Calculated properties

Compound & Space group & Method & Remark & Hole eff. mass (directional harmonic avg.) [mₑ] \\
\hline
tetragonal Fr$_2$AsOClF$_4$ & I4mm, tetragonal & r²SCAN+D3(BJ) & doubtful & 5.090 \\